Simulation summary

compound, space group, theory, remark, result
CsAlTe2, Ama2, HSE06 hybrid DFT, -, lattice constant a 6.696 Å; lattice constant b 14.08 Å; lattice constant c 8.147 Å; density 3.590 g/cm³; mean distance to the nearest neighbour 2.933 Å
Mn4Co2GaSi, P-4m2, DFT (PBEsol), doubtful, lattice constant a 3.950 Å; lattice constant c 5.631 Å; density 8.228 g/cm³; mean distance to the nearest neighbour 2.411 Å; shortest distance from Ga to its first shell of neighbours 2.450 Å; longest distance from Ga to its first shell of neighbours 2.456 Å
Sr3Bi2 (tristrontium dibismuthide), R-3c, DFT (PBEsol), -, lattice constant a 8.492 Å; lattice constant c 21.50 Å; density 5.052 g/cm³; mean distance to the nearest neighbour 3.288 Å
Ba2LaRuO6, P-1, HSE06 hybrid DFT, -, lattice constant a 6.007 Å; lattice constant b 6.005 Å; lattice constant c 6.041 Å; density 6.539 g/cm³; mean distance to the nearest neighbour 2.149 Å; shortest distance from La to its first shell of neighbours 2.348 Å